Computed values

formula, space group, functional, remark, result
Al23 V4, P6₃/mmc, r2SCAN+rVV10//rev-vdW-DF2, -, harmonic enthalpy of formation at 298 K -0.176 eV/atom
Cl3 Zr1, P6₃/mcm, r2SCAN+rVV10//rev-vdW-DF2, not checked against measurements; has imaginary modes; open d shells are described poorly without a U, harmonic enthalpy of formation at 298 K (from solid Zr and Cl2 gas at 1 bar) -2.094 eV/atom